Simulation summary

r²SCAN run on amorphous InGaZnO4 of low density (5.53 g/cm³), In atom (neighbours O at 2.14, 2.14, 2.17, 2.25, 2.28 and 2.47 Å; nearest metal Zn at 3.02 Å; 5.07 Å from the defect) at an O vacancy (charge +1; the missing O was bonded to 1 In and 2 Ga; nearest metals Ga at 1.7 Å, In at 2.2 Å, Ga at 2.5 Å, Zn at 3.0 Å and Ga at 3.5 Å) (remark: a learned potential made the glass; it may ionize in a larger cell; this form is never the stable one in HSE06) finished: atomic s spin population ρs in the PAW sphere = 0.002 electrons, p component of the local spin magnetization in the PAW sphere = 0.001 electrons, l = 2 spin population in the atom's PAW augmentation sphere = 0.000 electrons
LAK on r2SCAN geometries run on amorphous oxide of In and Zn in the atomic ratio 1:3, O atom (bonded to 2 In and 1 Zn; 3.89 Å from the defect) at an O vacancy holding one H (charge +1; as H on metal; the missing O was bonded to 1 In and 3 Zn; nearest metals Zn at 1.9 Å, In at 2.1 Å, Zn at 2.3 Å, Zn at 2.8 Å and Zn at 3.2 Å) (remark: such values missed their lab check; a learned potential made the glass; the sign means little, as η is near 1) finished: ¹⁷O quadrupolar coupling constant C_Q = 3.52 MHz
GGA-PBEsol run on orthorhombic KAu4Sn6 (Fddd, No. 70), r2SCAN-optimized geometry with lattice parameters a < b < c finished: G/A (ballistic) across (111) = 0.320 ×10¹⁵ S/m²
RPBE on rescaled r2SCAN geometries run on orthorhombic NiSi (Pnma, No. 62), freestanding 1.17-nm-thick (010)-oriented thin film, slab of 7 atomic layers, ordered H adlayer (3.5 atoms/nm²) on the top surface finished: DOS(EF) normalised by the number of atoms in the conductor = 0.340 states/(eV atom)